rev-vdW-DF2//r²SCAN+rVV10 gives the etch step (*O)3SiF + Cl(g) → (*O)2SiClF + *O• (Cl• breaking the Si-O back bond, from the Si side) on (101)-oriented SiO2 in the alpha-cristobalite phase with 4.9 surface F atoms per nm² (1.63 nm² cell) (remark: r2SCAN+rVV10 missed its lab check on barriers; a lower path may exist; semilocal DFT tends to lower or remove radicals' barriers) a forward barrier from the adsorbed state of 1.19 eV, a reverse barrier of 0.03 eV and an overall activation barrier ΔE‡ (largest uphill difference between any state and a subsequent one) of 1.19 eV.